DFT results

[RPBE//r2SCAN+rVV10] bare TiN(100), reaction Mn(EtCp)2 → Mn(EtCp)* + EtCp* (Mn(EtCp)2 = bis(ethylcyclopentadienyl)manganese), 1.16 nm² cell (remark: not checked against measurements; a structure isn't fully relaxed; the gas's spin state is unsure): reaction energy to the adsorbed products, relative to the separated reactants = -0.56 eV
[rev-vdW-DF2//r2SCAN+rVV10] fully H-covered 4H-SiC(0001) with one adatom on each top Si site, reaction Mo(PhEt)2 → Mo(PhEt)* + PhEt (Mo(PhEt)2 = bis(ethylbenzene)molybdenum), in-plane cell area 0.98 nm² (remark: r2SCAN+rVV10 missed its lab check on barriers; a lower path may exist; crowded by its periodic images; on the hexagonally stacked one of this polytype's two terraces): activation barrier from the adsorbed state = 2.23 eV
[rev-vdW-DF2//r2SCAN+rVV10] amorphous Al2O3 with 7.2 OH per nm², reaction O-[C8H11O2Si]* + MoO2Cl2 → O-MoO2Cl* + [C8H11O2Si]Cl at a full inhibitor layer of trimethoxy(phenyl)silane (bound by SiPh(OMe)3 + H* → SiC8H11O2* + CH4O; 1.8 per nm²), less one molecule per cell,, 1.11 nm² cell (remark: not checked against measurements; one patch of a glass that a learned potential made; the slab has a lower form): reaction energy to the adsorbed products, relative to the separated reactants = -0.36 eV
[transition-state theory on rev-vdW-DF2//r2SCAN+rVV10] bare C54-TiSi2(001) slab, reaction Ru(EtCp)(dmpd) → C14H19Ru* + H* (by C-H scission; Ru(EtCp)(dmpd) = (2,4-dimethylpentadienyl)(ethylcyclopentadienyl)ruthenium), surface cell area 1.57 nm², p = 10 Pa (remark: this method missed its lab check on sticking probabilities; a higher saddle may lie on the way; other bonds change too; the slab has a lower form; with estimated vibrations): log kb (base 10, backward reaction, s⁻¹) at 250 °C = -1.7
[transition-state theory on optB88-vdW//r2SCAN+rVV10] bare W(110) slab, pentakis(dimethylamido)tantalum adsorbed on a full inhibitor layer of butanethiol (bound by BuSH → C4H9S* + ½ H2; 6.1 per nm²), surface cell area 1.48 nm², p = 10 Pa (remark: not checked against measurements; with estimated vibrations): log10(equilibrium coverage) of the molecularly adsorbed species at 250 °C, as a fraction of sites and with reactions neglected = -9.5
[rev-vdW-DF2//r2SCAN+rVV10] clean c-TaN(100), distorted, MoO2Cl2 adsorbed on a full inhibitor layer of aniline (bound by aniline → C6H6N* + ½ H2; 3.9 per nm²), less one molecule per cell,, in-plane cell area 1.54 nm² (remark: not checked against measurements; its electronic state is in doubt; the ideal slab's distortion is peculiar to this cell): molecular adsorption energy (negative if bound) = -5.14 eV
[transition-state theory on optB88-vdW//r2SCAN+rVV10] (110) face of molybdenum with a half monolayer of atomic oxygen adsorbed in threefold hollow positions (2×1 periodicity), reaction Ru(EtCp)2 → C14H17Ru* + H* (by C-H scission, on the surface's metal atoms; Ru(EtCp)2 = bis(ethylcyclopentadienyl)ruthenium) at a full inhibitor layer of aniline (bound by aniline → C6H6N* + ½ H2; 3.9 per nm²), less one molecule per cell,, surface cell area 1.82 nm², p = 10 Pa (remark: not checked against measurements; with estimated vibrations): Arrhenius Ea of the reaction from the adsorbed state at 250 °C = 1.42 eV, log10[k(250 °C)/s⁻¹] for the adsorbed precursor state reacting = -0.2, log kb (base 10, backward reaction, s⁻¹) at 250 °C = 6.9, log10 of the reaction probability at 250 °C = -10.1
[transition-state theory on ωB97M-V//r2SCAN+rVV10] amorphous MoO3 with 4.1 OH per nm² (a model of molybdenum's native oxide), HfCl4 adsorbed on a full inhibitor layer of ethanol (bound by EtOH + OH* → C2H5O* + H2O; 3.4 per nm²), 1.46 nm² cell (remark: not checked against measurements; its electronic state is in doubt; one patch of a glass that a learned potential made; with estimated vibrations): Arrhenius activation energy for molecular desorption (250 °C) = 1.49 eV, lg(k_des/s⁻¹), molecular desorption, T = 150 °C = 0.1, lg(k_des/s⁻¹), molecular desorption, T = 250 °C = 3.5, lg(k_des/s⁻¹), molecular desorption, T = 350 °C = 5.8
[transition-state theory on ωB97M-V//r2SCAN+rVV10] amorphous HfO2 with 6.7 OH/nm², reaction O-H* + InMe3 → O-InMe2* + CH4 (InMe3 = trimethylindium) at a full inhibitor layer of aniline (bound by aniline + OH* → C6H6N* + H2O; 4.2 per nm²), surface cell area 1.19 nm², p = 10 Pa (remark: not checked against measurements; one patch of a glass that a learned potential made; with estimated vibrations): Arrhenius Ea of the reaction from the adsorbed state at 250 °C = 1.45 eV, log10[k(250 °C)/s⁻¹] for the adsorbed precursor state reacting = -4.8, log kb (base 10, backward reaction, s⁻¹) at 250 °C = -8.7, log10 of the reaction probability at 250 °C = -15.3
[transition-state theory on rev-vdW-DF2//r2SCAN+rVV10] amorphous SiO2 with 4.1 OH/nm², HfCl4 adsorbed on a full inhibitor layer of benzoic acid (bound by PhCOOH + OH* → C7H5O2* + H2O; 3.4 per nm²), in-plane cell area 1.45 nm² (remark: not checked against measurements; one patch of a glass that a learned potential made; the slab has a lower form; with estimated vibrations): Arrhenius activation energy for molecular desorption (250 °C) = 0.78 eV, lg(k_des/s⁻¹), molecular desorption, T = 150 °C = 8.7, lg(k_des/s⁻¹), molecular desorption, T = 250 °C = 10.5, lg(k_des/s⁻¹), molecular desorption, T = 350 °C = 11.7
[r2SCAN+rVV10] Si(100)-(2×1), with one NH2 and one H on each dimer, and every NH2 on the same side of the row, reaction [C4H9S]* + Hf(NMe2)4 → NMe2* + [C4H9S]Hf(NMe2)3 (Hf(NMe2)4 = tetrakis(dimethylamido)hafnium) at a full inhibitor layer of butanethiol (bound by BuSH + NH2* → C4H9S* + NH3; 3.4 per nm²), less one molecule per cell,, 1.18 nm² cell (remark: not checked against measurements; from a constrained structure, not a true saddle): ETS − E(separated reactants) = 0.09 eV, activation barrier from the adsorbed state = 0.94 eV
[rev-vdW-DF2//r2SCAN+rVV10] bare Ir(111) slab, reaction MoO2Cl2 → MoO2Cl* + Cl* at a full inhibitor layer of (dimethylamino)trimethylsilane (bound by SiMe3(NMe2) → SiC5H14N* + ½ H2; 1.9 per nm²), in-plane cell area 1.59 nm² (remark: not checked against measurements; from a constrained structure, not a true saddle; the inhibitors move aside, over an unknown barrier; the top may be a constrained point on the way into the layer): ETS − E(separated reactants) = -0.06 eV, ETS(inhibited) − ETS(uninhibited), each at its best site = 1.76 eV
[transition-state theory on ωB97M-V//r2SCAN+rVV10] amorphous TiO2 with 4.1 OH per nm², carrying the product of O-H* + Ru(chd)(CO)3 → O-Ru(CO)3(chd·H)*, reaction Ru(CO)3(chd·H)* + H2 → RuH(CO)3* + chd·H2, surface cell area 1.46 nm², p = 10 Pa (remark: not checked against measurements; one patch of a glass that a learned potential made): log10(r_net / s⁻¹) per site at 150 °C, competing reactions neglected = -7.8, log10(r_net / s⁻¹) per site at 250 °C, competing reactions neglected = -5.7, log10(r_net / s⁻¹) per site at 350 °C, competing reactions neglected = -4.2, log10(r_net / s⁻¹) per site at 450 °C, competing reactions neglected = -3.2
[transition-state theory on rev-vdW-DF2//r2SCAN+rVV10] bare Cu(111) slab, reaction [C8H17O3P]H* + RuO4 → [C8H17O3P]RuO3(OH)* at a full inhibitor layer of octylphosphonic acid (bound by OctPO3H2 → PC8H18O3* + ½ H2; 5.4 per nm²), less one molecule per cell,, surface cell area 1.48 nm², p = 10 Pa (remark: not checked against measurements; from a constrained structure, not a true saddle; the rate leaves out the wait in a deeper state, so may be far too fast; the reference layer relaxed to a lower form; the top may be a constrained point on the way into the layer; with estimated vibrations): Arrhenius Ea of the reaction from the adsorbed state at 250 °C = 0.55 eV, log10[k(250 °C)/s⁻¹] for the adsorbed precursor state reacting = 6.8, log kb (base 10, backward reaction, s⁻¹) at 250 °C = -2.5, log10 of the reaction probability at 250 °C = -5.4
[transition-state theory on rev-vdW-DF2//r2SCAN+rVV10 (no better than guessing on published processes)] bare Cu(111) versus amorphous Si3N4 with 4.3 NH2 and 4.3 NH per nm², initial uptake of bis(acetylacetonato)dioxomolybdenum with no inhibitor, precursor at 10 Pa (remark: this method missed its lab check on sticking probabilities; first steps on ideal surfaces, not a film's selectivity; one patch of a glass that a learned potential made; the limits are for a further step that takes 1 s or no time; the slab has a lower form; this approach missed its lab check on selectivity; uptake on Cu(111) may be too high; uptake on Si3N4 may be too low): lower limit of log_10[R_uptake(Cu(111))/R_uptake(Si3N4)] at 150 °C = 1.4, upper estimate of log10 of the uptake rate on Cu(111) relative to Si3N4 at 150 °C = 3.0
[rev-vdW-DF2//r2SCAN+rVV10] 2×1-reconstructed Ge(100) with both atoms of each dimer terminated by one H apiece, reaction MoOCl4 → MoOCl3* + Cl*, in-plane cell area 1.28 nm² (remark: r2SCAN+rVV10 missed its lab check on barriers; an electron probably moves on adsorption; the saddle may be that of another motion): activation barrier from the adsorbed state = 0.87 eV
[transition-state theory on HSE06-D3(BJ)//r2SCAN+rVV10] native cobalt oxide, modelled as wurtzite CoO(0001) with 5.7 bridging OH/nm², H2O adsorbed on a full inhibitor layer of 3-hexyne (bound by hexyne + H* → C6H11*; 2.8 per nm²), in-plane cell area 1.40 nm² (remark: r2SCAN+rVV10 missed its lab check on layers' densities and losses; includes a rearrangement of the surface): Arrhenius activation energy for molecular desorption (250 °C) = 0.71 eV, lg(k_des/s⁻¹), molecular desorption, T = 150 °C = 8.7, lg(k_des/s⁻¹), molecular desorption, T = 250 °C = 10.3, lg(k_des/s⁻¹), molecular desorption, T = 350 °C = 11.4, lg(k_des/s⁻¹), molecular desorption, T = 450 °C = 12.2
[transition-state theory on r2SCAN+rVV10] model native oxide of W: a-WO3, 4.1 OH nm⁻², reaction Mo(MeCp)(CO)2(NO) → Mo(MeCp)(CO)(NO)* + CO (Mo(MeCp)(CO)2(NO) = dicarbonyl(methylcyclopentadienyl)(nitrosyl)molybdenum), surface cell area 1.46 nm², p = 10 Pa (remark: this method missed its lab check on sticking probabilities; a lower path may exist; one patch of a glass that a learned potential made; with estimated vibrations): log10 of the prefactor of the reaction from the adsorbed state in s⁻¹ at 250 °C = 12.6, log10[k(250 °C)/s⁻¹] for the adsorbed precursor state reacting = -0.2
[r2SCAN+rVV10] disordered RuO2 layer on Ru(0001), with 3.8 OH per nm² (a model of ruthenium's native oxide), reaction hexyne → C6H9* + H* (by C-H scission; hexyne = 3-hexyne), in-plane cell area 1.57 nm² (remark: one patch of a glass that a learned potential made): dTS(H–O) of the bond formed in the reaction = 1.16 Å, dTS(C–H) of the bond cleaved in the reaction = 1.45 Å, lower bound on the imaginary frequency of the transition state = 1393 cm⁻¹
[transition-state theory on r2SCAN+rVV10] bare Pt(111) slab, reaction Ru(chd)(CO)3 → Ru(chd)(CO)2* + CO* (Ru(chd)(CO)3 = tricarbonyl(1,3-cyclohexadiene)ruthenium), surface cell area 1.07 nm², p = 10 Pa (remark: this method missed its lab check on sticking probabilities; a higher saddle may lie on the way; an unconfirmed saddle; from a constrained structure, not a true saddle; its electronic state is in doubt): log kb (base 10, backward reaction, s⁻¹) at 250 °C = 1.6
[transition-state theory on r2SCAN+rVV10] bare Co(0001) slab, reaction CoCp(CO)2 → Co(CO)2* + C5H5* (CoCp(CO)2 = dicarbonyl(cyclopentadienyl)cobalt) at a full inhibitor layer of aniline (bound by aniline → C6H6N* + ½ H2; 2.0 per nm²), less one molecule per cell,, surface cell area 1.47 nm², p = 10 Pa (remark: not checked against measurements; from a constrained structure, not a true saddle; other bonds change too; with estimated vibrations): log10 of the prefactor of the reaction from the adsorbed state in s⁻¹ at 250 °C = 13.1, log10[k(250 °C)/s⁻¹] for the adsorbed precursor state reacting = 0.6
[optB88-vdW//r2SCAN+rVV10] bare Ru(0001) slab, reaction Ru(acac)3 → Ru(acac)2* + acac* (Ru(acac)3 = tris(acetylacetonato)ruthenium) at a full inhibitor layer of aniline (bound by aniline → C6H6N* + ½ H2; 1.9 per nm²), in-plane cell area 1.57 nm² (remark: not checked against measurements; an unconfirmed saddle; its electronic state is in doubt): ETS − E(separated reactants) = 0.28 eV, activation barrier from the adsorbed state = 1.55 eV, ETS(inhibited) − ETS(uninhibited), each at its best site = 3.19 eV
[rev-vdW-DF2//r2SCAN+rVV10] amorphous InGaZnO4 with 6.9 OH per nm², reaction Mo(PhEt)2 → MoC8H10(H)* + C8H10* (addition of the surface's O-H to its PhEt ligand and its Mo, with what it took from the surface in brackets, in which further bonds part too; Mo(PhEt)2 = bis(ethylbenzene)molybdenum), 1.16 nm² cell (remark: not checked against measurements; one patch of a glass that a learned potential made; the slab has a lower form): reaction energy with the products still adsorbed and the surface annealed, referenced to the separated reactants = -0.21 eV
[r2SCAN+rVV10] dimerized (100) face of Si0.5Ge0.5 (2×1 reconstruction, every dimer atom singly Cl-terminated), SiCl4 adsorbed, in-plane cell area 1.22 nm² (remark: one random arrangement of the alloy): shortest Cl–Cl distance between the molecule and the surface = 3.62 Å